Computed values

Q: What does r2SCAN give for TiTaCo (Fmmm, no. 69) (+1.5% (010) biaxial strain)?
A: The DOS within ~0.2 eV of E_F is 1.070 states/eV per atom, the strain energy per atom is 4.968 meV/atom and the mean in-plane stress (negative in compression) is 3.405 GPa.

Task: estimate the WC result for Rh₂Co₃ (Fmmm, no. 69) (under 10 GPa).
Answer: DOS within ~0.2 eV of E_F 1.524 states/eV per atom, spin polarization near the Fermi level -49.05 % and maximum site-projected spin moment 1.851 μB

Q: What does r2SCAN give for RuFeO₃ (R3c, no. 161)?
A: The DOS within ~0.2 eV of E_F is 0.443 states/eV per atom, the spin polarization near the Fermi level is 88.86 % and the maximum site-projected spin moment is 3.789 μB.

Q: What does PBEsol give for CuAg₆Bi₂ (P-62m, no. 189) (keeping the CuAg₆Sb₂ lattice) (remark: doubtful: the k-mesh, or the interpolation on it, may be too coarse)?
A: The DOS within ~0.2 eV of E_F is 0.299 states/eV per atom.

Q: What does r2SCAN give for Zr₃Pd₂PtIn₃ (P-62m, no. 189) (keeping the Ti₃Pd₂PtIn₃ lattice) (remark: doubtful)?
A: The DOS within ~0.2 eV of E_F is 0.620 states/eV per atom.

Task: estimate the r2SCAN result for Mo₅Ru₃Ni₂ (Cm, no. 8) (under 7.5 GPa).
Answer: DOS within ~0.2 eV of E_F 0.874 states/eV per atom

Q: What does PBEsol give for Nb2MoAl (Fm-3m)?
A: The DOS within ~0.2 eV of E_F is 1.075 states/eV per atom, the mean Fermi velocity ⟨v_F⟩ is 3.035 10⁵ m/s, the elastic stiffness coefficient c11 is 182.8 GPa, the elastic stiffness coefficient c12 is 195.3 GPa and the elastic stiffness coefficient c44 is 70.08 GPa.

Task: estimate the HSE06 result for Zr₂AuGa₃ (R-3m, no. 166).
Answer: DOS within ~0.2 eV of E_F 0.324 states/eV per atom

Q: What does v2-sregTM give for Fe2Pd2Ni3 (C2/m)?
A: The DOS within ~0.2 eV of E_F is 0.880 states/eV per atom, the spin polarization near the Fermi level is -71.58 % and the maximum site-projected spin moment is 2.904 μB.

Q: What does TPSS give for BaZnGa₂Cd (I-4m2, no. 119)?
A: The DOS within ~0.2 eV of E_F is 0.414 states/eV per atom.

Q: What does r2SCAN give for ZrW₂NbC₄ (C2/m, no. 12) (biaxially strained by +2.4% in the (001) plane, cell otherwise fixed)?
A: The DOS within ~0.2 eV of E_F is 0.274 states/eV per atom and the mean in-plane stress (negative in compression) is 17.16 GPa.

Task: estimate the HSE06 result for Mg₃CdAg₂ (P4/mmm, no. 123) (remark: doubtful: the k-mesh, or the interpolation on it, may be too coarse).
Answer: DOS within ~0.2 eV of E_F 0.227 states/eV per atom

Task: estimate the HSE06 result for NiSi (Pmmn, no. 59).
Answer: DOS within ~0.2 eV of E_F 0.186 states/eV per atom and mean Fermi velocity ⟨v_F⟩ 8.410 10⁵ m/s

Task: estimate the r2SCAN+rVV10 result for YHgSTe (R-3m, no. 166).
Answer: DOS within ~0.2 eV of E_F 0.632 states/eV per atom

Task: estimate the vdW-DF-cx result for Cr₆InP (Pm-3, no. 200) (keeping the Cr₆AlP lattice).
Answer: DOS within ~0.2 eV of E_F 0.718 states/eV per atom

Q: What does r2SCAN give for Ag₈Ni (I4/mmm, no. 139) (keeping the Pt₈Ni lattice)?
A: The DOS within ~0.2 eV of E_F is 0.285 states/eV per atom.